DFT results

Formula; System; Theory; Ti–N distance to the leaving group [Å]
the first intermediate in the aqueous cleavage of the Ti-N bond of TiF3-NH2 (a cluster model of the oxidised surface of a nitride of Ti) by H3PO4; "3 further explicit waters, etchant at 1 mol/L, a path on which the metal first binds the new group; at this point: with the bond whole and a new group other than water on the metal"; B3LYP-D4/C-PCM; 2.185